Crystal; Symmetry; System; Method; Remark; Result
Ta2NbSn3Se6; P-62m, #189; -; PBEsol; -; ΔH_f -0.68 eV atom⁻¹
Ti2B; R3m, #160; -; r2SCAN; -; V/N 13.3 Å^3/atom
Gd3ScO; Pm-3m, #221; -; HSE06; not the ground state; bulk modulus B 68 GPa
SrNiAgZn; R3m; -; r2SCAN+rVV10; -; ΔH_f -0.12 eV atom⁻¹
Cd3ZnSe2Te2; P3m1, #156; -; r2SCAN; -; hole effective mass (harmonic mean over directions) 0.293 m_0
TaS2; R-3m; -2.4% biaxial strain in the (0001) plane, other dimensions held; LDA; -; minimum optical phonon frequency ω_min at the Γ point (imaginary modes negative) 237.8 cm^-1
Ba2ZnO2Br2; C2/m, #12; -; HSE06; -; calculated E_g 5.24 eV
PbCdSn2S4; C2/m, #12; -; PBEsol; doubtful: the gap is so narrow that the bands may be inverted; electron effective mass m* 0.25 m_0
Ga5As2Sb3; R-3m, #166; in the In5As2Sb3 lattice; HSE12; -; calculated E_g 0.00 eV
Sr2CaMoO6; C2/m, #12; -; HISS; -; minimum optical phonon frequency ω_min at the Γ point (imaginary modes negative) 70.06 cm^-1
K3Ag3Bi2; R-3m, #166; -; HSE06; doubtful: it includes the strain energy of another functional's geometry; ΔH_f -0.33 eV atom⁻¹
chalcopyrite CuInSe2; I-42d, #122; (110) plane strained biaxially by +1.6%; PET-OMat-S (machine-learned potential); -; minimum optical phonon frequency ω_min at the Γ point (imaginary modes negative) 55.46 cm^-1
Sc2ZrN3; Immm; -0.5% uniaxial strain along [010]; PBEsol; -; minimum optical phonon frequency ω_min at the Γ point (imaginary modes negative) 218.2 cm^-1
Ti4WZn3; P4/mmm, #123; -; r2SCAN; -; room-temperature resistivity 38.1 uOhm cm
MgNbGa2; P4/mmm, #123; -; PBEsol; -; ΔH_f -0.20 eV atom⁻¹
Sn4Ge; I4/m, #87; -; HSEsol; -; V/N 24.2 Å^3/atom
RbK2P; Fm-3m, #225; -; PBEsol; doubtful; hole effective mass (harmonic mean over directions) 1.011 m_0
Mg2PN3; Cmc21; +1% biaxial strain in the (100) plane; DD-RSH-CAM; -; calculated smallest direct gap 6.845 eV
GdGa3O6; R3, #146; -2.4% [0001] uniaxial strain; HSE06; without LO-TO splitting; maximum zone-center phonon frequency (no LO-TO splitting) 711 cm^-1
V2Ru3Zn; P4/mmm, #123; -; HSE06; -; ΔH_f -0.49 eV atom⁻¹
VCrO2; R-3m, #166; -; SevenNet-l3i5 (machine-learned potential); "not the ground state; doubtful: it relaxed to a cell whose proportions differ from the given one's by over 8%"; minimum optical phonon frequency ω_min at the Γ point (imaginary modes negative) -434.1 cm^-1
Cd3Zn2Sn; P4/mmm, #123; -; HSE06; doubtful; density of states within about 0.2 eV of the Fermi energy 0.269 states/eV per atom
Sc5C3N; P63mc, #186; +3% shear, axes [0001] and [1-100]; rev-vdW-DF2; doubtful: the gap is so narrow that the bands may be crossed or inverted; calculated E_g 0.05 eV
CdGa4Bi4Te; R3m, #160; -; PBEsol; without LO-TO splitting; maximum zone-center phonon frequency (no LO-TO splitting) 191 cm^-1
HfPtGe; Pnma, #62; -; PBEsol; -; calculated E_g 0.00 eV
RbCsIn2Se4; P-6m2, #187; -; HSE06; -; calculated E_g 1.94 eV
LiSe8; C2/m, #12; -; r2SCAN+D3(BJ); -; ΔH_f -0.10 eV atom⁻¹
HfRuRhGa; F-43m; +3% biaxial strain in the (001) plane; r2SCAN; -; "density 11.95 g/cm3; mean nearest-neighbour distance 2.735 Å; d_min(Rh–first shell) 2.735 Å; longest center-to-vertex distance in the Rh coordination polyhedron 2.735 Å; strain component in the direction normal to (001) -2.132 %"
Pt2Rh; I4/mmm, #139; -; PBEsol; -; calculated E_g 0.00 eV
YAgO2; P63/mmc; at 12 GPa; PBEsol; -; V/N 14.8 Å^3/atom
Sn2PtS4Se2; P3m1, #156; -; PBEsol+SOC; -; calculated E_g 0.24 eV
CoPdNi4; Cmmm, #65; (001) plane strained biaxially by +2.25%; EAM (force field); -; V/N 11.8 Å^3/atom